Relaxed structures from a DFT study of the recoil ejection of ZrF from the surface of initially bare monoclinic ZrO2(-111), then modified (O replaced by 2 F: 10.5 per nm²); 4 Zr-F and 1 F-Zr bonds to the surface and whose Zr lies 4.33 Å below the highest atom

They can include metastable forms, forms that only their symmetry keeps from distorting, and reference structures, such as a clean host or a free molecule. Many lattices were held, and may come from another functional. Learned potentials proposed many of the starting structures, and made any amorphous part.

A slab (28 F, 58 O and 36 Zr atoms), relaxed in r2SCAN with the first 36 atoms held:
122
Lattice="11.9703 0 0 -4.9808 11.1149 0 0 0 25.5" pbc="T T F"
O 8.003 3.232 2
O 2.352 6.937 2
O -3.298 10.642 2
O 10.682 0.442 2.446
O 5.031 4.147 2.446
O -0.619 7.852 2.446
O 4.436 0.532 2.537
O -1.214 4.237 2.537
O 5.106 7.942 2.537
O 8.232 0.659 2.926
Zr 9.528 2.347 2.899
O 2.582 4.364 2.926
Zr 3.877 6.052 2.899
O -3.069 8.069 2.926
Zr -1.773 9.757 2.899
O 1.8 2.027 3.142
O 8.12 5.732 3.142
O 2.47 9.437 3.142
Zr 3.832 2.599 3.155
Zr -1.819 6.304 3.155
Zr 4.501 10.009 3.155
Zr 6.307 0.128 3.431
Zr 0.589 0.353 3.428
Zr 0.657 3.833 3.431
Zr 6.909 4.058 3.428
Zr 6.976 7.538 3.431
Zr 1.258 7.763 3.428
O 5.876 2.143 3.948
O 0.226 5.848 3.948
O 6.546 9.553 3.948
O -0.562 2.257 4.149
O 5.758 5.962 4.149
O 0.108 9.667 4.149
O 8.593 3.098 4.498
O 2.943 6.803 4.498
O -2.708 10.508 4.498
O 3.78 3.014 5.138
O -1.847 6.726 5.146
O 4.442 10.459 5.138
O 6.68 0.149 5.499
O 1.081 3.905 5.493
O 7.334 7.635 5.505
O 0.261 0.337 5.75
O 6.584 4.071 5.712
O 0.92 7.71 5.729
Zr -0.058 5.737 6.02
Zr 5.573 2.049 6.075
O -1.37 4.188 6.121
Zr 6.141 9.529 6.131
O 4.236 0.457 6.165
Zr -0.269 2.309 6.228
O 4.876 7.893 6.195
Zr 6.042 6.003 6.256
Zr 0.379 9.701 6.275
Zr 8.595 3.599 6.548
Zr 2.94 7.281 6.536
Zr -2.69 11.008 6.542
O 9.816 1.796 6.633
O -1.543 9.145 6.644
O 4.131 5.466 6.704
Zr -2.897 7.626 6.715
Zr 8.473 0.234 6.754
Zr 2.848 3.839 6.777
O 7.372 2.006 7.074
O 8.088 5.73 7.089
O 2.441 9.303 7.123
O 1.775 1.931 7.165
O 1.655 5.64 7.303
O -4.046 9.377 7.301
F -1.224 6.456 7.618
O 4.534 2.868 7.654
O 5.111 10.403 7.695
F 0.624 10.59 8.227
F -0.132 3.081 8.273
F 6.192 6.945 8.261
F 0.331 8.128 8.484
O 9.172 3.998 8.592
F 6.367 4.473 8.551
O -2.495 11.046 8.618
O 3.11 7.386 8.752
F 7.985 0.061 8.867
O -2.965 7.601 8.903
O 2.56 3.713 8.975
F 0.118 0.37 9.17
Zr 8.03 5.659 9.247
Zr 2.059 9.214 9.215
Zr 1.806 1.745 9.334
F 10.005 1.758 9.479
Zr 4.73 3.512 9.626
Zr 2.131 5.663 9.65
Zr -3.705 9.512 9.591
O 0.054 5.371 9.73
F 6.347 2.103 9.798
O 6.297 9.126 9.812
O 4.27 5.456 9.874
Zr 5.046 10.85 9.914
Zr -1.35 3.78 9.967
Zr -1.006 7.127 10.092
Zr 4.942 7.493 10.1
F -1.301 9.356 10.159
O 3.643 1.8 10.323
O 3.782 9.269 10.268
O -2.292 5.613 10.459
F 1.336 7.55 10.526
F 0.413 2.639 10.638
F 6.78 6.571 10.628
F 7.546 4.217 10.737
F 0.964 10.153 10.728
F 1.941 0.084 10.97
Zr 4.171 0.036 11.202
F 8.357 0.734 11.279
F -3.387 8.584 11.267
F 2.147 5.03 11.461
F 10.962 0.063 11.55
F 9.513 3.08 11.57
F 5.433 3.489 11.608
Zr 7.348 2.422 11.693
F 4.527 7.309 11.935
F -0.836 7.398 11.95
F 5.729 1.062 12.11
F -1.31 10.705 12.948
F 7.445 2.719 13.549
